{"compound": "tetragonal Y₄CaSe₅", "space_group": "I4/m", "method": "r2SCAN", "unscreened Drude plasma energy [eV]": 5.06, "minimum Drude plasma frequency over polarization directions [eV]": 4.70, "lowest plasmon frequency [eV]": 2.40, "optical transparency window width ΔE above the plasmon [eV]": 0.04, "LSPR quality factor −ε′/ε″ (λ = 633 nm)": 2.0, "percentage of solar radiation absorbed by an opaque slab [%]": 36}
{"compound": "SrMoON2", "space_group": "Pmc21", "method": "r2SCAN+SOC", "VB spin splitting [meV]": 0.00, "magnitude of the conduction-band spin splitting [meV]": 3, "spin-splitting strength α in the conduction band [eV Å]": 0.14}
{"compound": "orthorhombic Mo₃W₁₃", "space_group": "Amm2", "method": "r2SCAN", "colour parameter L*": 80, "CIELAB a* (+ red, − green)": -2, "CIELAB b*": 3, "C* value in CIELAB color space": 4}
{"compound": "tetragonal GaAcSr₂O₅", "space_group": "I4/mcm", "method": "r2SCAN", "electron effective mass for density of states calculations [mₑ]": 0.37, "Nc at room temperature [cm⁻³]": 5.7e+18, "ΔE to next CB [eV]": 1.12, "effective mass (holes) [mₑ]": 2.3, "valence band DOS mass [mₑ]": 10, "NV (300 K) [cm⁻³]": 8.5e+20}
{"compound": "TiPt3Al", "space_group": "C2/c", "method": "r2SCAN", "principal component of the electric field gradient at the titanium site [×10²¹ V/m²]": -1.18, "electric field gradient asymmetry η at the titanium nucleus": 0.57, "Ti quadrupolar coupling constant CQ (absolute value) [MHz]": 7.02, "max. NQR freq. (Ti) [MHz]": 1.45, "principal component of the electric field gradient at the aluminum site [×10²¹ V/m²]": 0.68, "electric field gradient asymmetry η at the aluminum nucleus": 0.45}
{"compound": "triclinic MnAsO₂", "space_group": "P1̄", "method": "HSE06", "max abs(m) in Mn atomic spheres [μ_B]": 3.41}
{"compound": "monoclinic VP₂O₇", "space_group": "C2/c", "method": "r2SCAN+U", "P–O nearest-neighbor distance [Å]": 1.48, "V–O nearest-neighbor distance [Å]": 1.59}
{"compound": "tetragonal K₆Se₂O₉", "space_group": "P4₁2₁2", "method": "r2SCAN shifted to the HSE06 gap", "n(E ⊥ c) at 589 nm": 1.64, "refractive index at 589 nm for light polarized along c": 1.65}
{"compound": "Ta3V8Mo", "space_group": "P3m1", "method": "r2SCAN", "interband contribution to ε2 at 3 eV": 20, "interband contribution to ε2 at 5 eV": 16}
{"compound": "trigonal CdKAsBr₆", "space_group": "P312", "method": "r2SCAN+rVV10", "energy spacing of the two uppermost valence bands [eV]": 0.27}
{"compound": "rhombohedral VFeF₆", "space_group": "R3̄", "method": "r2SCAN+U", "electron effective mass for density of states calculations [mₑ]": 2.0, "Nc at room temperature [cm⁻³]": 7.1e+19, "energy offset of the next same-spin conduction band [eV]": 0.24, "ΔE from CBM to opposite-spin CBM [eV]": 1.89, "effective mass (holes) [mₑ]": 7.7, "valence band DOS mass [mₑ]": 16}
{"compound": "RbMnBr3", "space_group": "P63/mmc", "method": "r2SCAN+U+rVV10", "net magnetization [μ_B/atom]": 0.00}
{"compound": "cubic InCuIrSc", "space_group": "F4̄3m", "method": "r2SCAN", "interband contribution to ε2 at 3 eV": 16, "interband contribution to ε2 at 5 eV": 12}
{"compound": "rhombohedral Rh₃LaSi₇", "space_group": "R3̄c", "method": "r2SCAN", "mean Bader basin volume V_Bader of La [Å^3]": 18.4, "mean Bader basin volume V_Bader of Rh [Å^3]": 18.3, "mean Bader basin volume V_Bader of Si [Å^3]": 14.1}
{"compound": "rock salt ThGe", "method": "r2SCAN", "C11 [GPa]": 209, "C12 [GPa]": 31.8, "C44 [GPa]": 31.3}
{"compound": "monoclinic Hg₃TlCl₇", "space_group": "C2/m", "method": "HSE06", "calculated smallest direct gap [eV]": 3.82, "calculated E_gap with SO coupling [eV]": 3.20, "calculated minimum direct band gap with spin-orbit coupling [eV]": 3.78}
{"compound": "trigonal Sr₉Ge₃N₂", "space_group": "P3̄m1", "method": "r2SCAN", "principal component of the electric field gradient at the nitrogen site [×10²¹ V/m²]": 0.13, "electric field gradient asymmetry η at the nitrogen nucleus": 0.00, "N quadrupolar coupling constant CQ (absolute value) [MHz]": 0.064, "max. NQR freq. (N) [MHz]": 0.048}
{"compound": "tetragonal RhCoFe₆", "space_group": "P4/mmm", "method": "r2SCAN", "cell volume per atom [Å³ per atom]": 12.0}
{"compound": "tetragonal PdNb₆Ta", "space_group": "I4/mmm", "method": "r2SCAN", "density of electronic states at εF [per eV per atom]": 0.75}
{"compound": "monoclinic SnCs₂S₁₄", "space_group": "P2₁/c", "method": "r2SCAN+rVV10", "average net Bader charge per Cs atom [e]": 0.85, "average net Bader charge per Sn atom [e]": 1.54, "average net Bader charge per S atom [e]": -0.23}
{"compound": "monoclinic Zn₂BiLi₃O₆", "space_group": "C2/m", "method": "r2SCAN", "principal component of the electric field gradient at the bismuth site [×10²¹ V/m²]": -5.79, "electric field gradient asymmetry η at the bismuth nucleus": 0.99, "Bi quadrupolar coupling constant CQ (absolute value) [MHz]": 59.1, "max. NQR freq. (Bi) [MHz]": 9.02, "principal component of the electric field gradient at the zinc site [×10²¹ V/m²]": 1.10, "electric field gradient asymmetry η at the zinc nucleus": 0.39}
{"compound": "tetragonal GaCaSr₂", "space_group": "I4̄", "method": "r2SCAN", "calculated band gap [eV]": 0.00}
{"compound": "C9H8N2O6", "space_group": "P-1", "method": "r2SCAN+rVV10", "me* at 10° from [101̄] [mₑ]": 2.3, "me* at 15° from [101] [mₑ]": 5.3, "electron effective mass at 9° from the normal to the ac plane [mₑ]": 7.8}
{"compound": "orthorhombic Ag₅Pd₅Ba₂", "space_group": "Pmmm", "method": "r2SCAN", "interband contribution to ε2 at 3 eV": 9.8, "interband contribution to ε2 at 5 eV": 4.8}